Formula & Symmetry & Case & Method & ΔH$_f$ [eV atom⁻¹] & expt. \\
\hline
pseudobrookite-type MgTi$_2$O$_5$ & - & - & r²SCAN & -3.32 & formation enthalpy = -2509.3 kJ/mol (298 K, solution calorimetry) \\
Cd2 P4 Si1 Sn1 & #82 & - & SOGGA11 & -0.15 & - \\
Pt2 Se5 Ta2 Te3 & #156 & - & r2SCAN+rVV10 & -0.50 & - \\
Sb3 Sc2 Y1 & #139 & - & vdW-DF3-opt1 & -1.07 & - \\
Al5 Co4 Mo1 & #123 & - & r²SCAN & -0.47 & - \\
Ba1 Ca6 & #148 & - & r²SCAN & 0.03 & - \\
Ge1 S1 Te4 Zn4 & #107 & - & r²SCAN & -0.25 & - \\
Cd2 Hg1 Mg1 Te4 & #156 & P3m1 order with 10% unlike pairs & SevenNet-0 (machine-learned potential) & -0.51 & - \\
Al3 C1 N1 P2 Si1 & #6 & - & RPA@r2SCAN & -0.65 & - \\
Ag6HgGa & P4/mmm & - & r²SCAN & 0.02 & - \\
Ce2 O6 Ti1 & #164 & - & r2SCAN+rVV10 & -3.53 & - \\
Ca5 Cr1 Ni2 O8 & #123 & - & r²SCAN & -2.42 & - \\
Ge6 Mo1 V2 & #21 & - & vdW-DF2 & 0.20 & - \\
Gd4Fe3ReSi4 & I-42m & - & PBEsol & -0.62 & - \\
Pb3Hg3S4Te2 & P3m1 & - & SOGGA & -0.16 & - \\
B1 Ga1 P2 & #39 & - & rev-vdW-DF2 & 0.09 & - \\